Q: What does B2GP-PLYP-D3(BJ)//ωB97X-D3(BJ) give for the gas-phase dissociative electron attachment e⁻ + SnH(OMe) → SnH⁻ + OCH3 (remark: not checked against measurements)?
A: The thermodynamic threshold (T = 0 K) is 2.24 eV.

Task: estimate the r2SCAN+rVV10 result for a surface Al atom (bonded to 3 N, and to C of the adsorbate; 0.1 Å below the adsorbate-free surface's top heavy atom) beside intact adsorbed CO on bare AlN(10-10) (coverage 1.08 per nm²).
Answer: smallest bonded Al–N distance 1.78 angstrom, length of the longest aluminum–nitrogen bond 1.87 angstrom and r(Al_surf–C_ads) 2.15 angstrom

Task: estimate the r2SCAN result for an O atom (bonded to 4 In at 2.14 to 2.33 Å) in amorphous indium zinc oxide with an atomic In:Zn ratio of 2:1 (defect-free, melt-quenched sample 2) (remark: such values missed their lab check; a learned potential made the glass).
Answer: nuclear quadrupole coupling constant C_Q of ¹⁷O 1.29 MHz and quadrupolar asymmetry 0.86

Task: estimate the r2SCAN-D4//ωB97X-D3(BJ) result for the gas-phase dissociative ionization e⁻ + SeO2 → SeO + O⁺ + 2 e⁻ (remark: not checked against measurements).
Answer: thermodynamic threshold (T = 0 K) 17.79 eV